[r²SCAN] NaGeNbO5 (space group P21/c): highest LO frequency of the IR-active modes = 939 cm-1
[r2SCAN+rVV10 and HSE06] Ag₂OF₃ (space group P-1, No. 2): highest LO frequency of the IR-active modes = 559 cm-1
[r2SCAN and r2SCAN+rVV10] SrAl₂Te₂Se₂ (space group Cccm, No. 66): highest LO frequency of the IR-active modes = 384 cm-1
[r²SCAN] Zn₃WN₄ (space group I-42m, No. 121): highest LO frequency of the IR-active modes = 824 cm-1
[r2SCAN and r2SCAN+rVV10] NaBr·2H₂O (space group P2₁/c, No. 14): highest LO frequency of the IR-active modes = 3687 cm-1
[r²SCAN] CsNaTiO₃ (space group Cmcm, No. 63): highest LO frequency of the IR-active modes = 847 cm-1
[r2SCAN and r2SCAN+rVV10] Ba₂MgSe₃ (space group Pnma, No. 62): highest LO frequency of the IR-active modes = 313 cm-1
[r²SCAN] CaGe(PO4)2 (space group C2/c): highest LO frequency of the IR-active modes = 1238 cm-1
[r2SCAN and r2SCAN+rVV10] Mg3CdTe4 (space group P-4m2): highest LO frequency of the IR-active modes = 288 cm-1
[r²SCAN] Ba₇Zr(BO₃)₆ (space group R-3, No. 148): highest LO frequency of the IR-active modes = 1350 cm-1
[r2SCAN+U+rVV10 and HSE06] cobalt(II) hexafluoroarsenate (space group P-1, No. 2): highest LO frequency of the IR-active modes = 791 cm-1
[r2SCAN and PBEsol] GdBiO4 (space group C2/c): highest LO frequency of the IR-active modes = 627 cm-1
[r2SCAN and r2SCAN+rVV10] ordered ZnTe₀.₅Se₀.₅ (space group Cm, No. 8): highest LO frequency of the IR-active modes = 236 cm-1
[r2SCAN and HSE06] Mg₂ScCr₃S₈ (space group R-3m, No. 166): highest LO frequency of the IR-active modes = 419 cm-1
[r²SCAN] RbBS₃ (space group P2₁/c, No. 14): highest LO frequency of the IR-active modes = 751 cm-1
[r2SCAN+U and HSE06] monoclinic double perovskite Sr₂CrSbO₆ (space group C2/m, No. 12): highest LO frequency of the IR-active modes = 783 cm-1